Cs2I4Pt (P4/mmm)
functional: r2SCAN meta-GGA
net magnetization: 0.00 μB per atom

TcO3·H2O (Cm)
functional: r2SCAN meta-GGA
E_f: -1.22 eV per atom

CoGaTi (Pnma)
functional: DFT (PBE)
volume: 14.0 Å^3/atom

H8NaRe (Amm2)
functional: r2SCAN meta-GGA
density ρ: 4.06 g cm⁻³
cohesive energy (E_coh): 2.78 eV per atom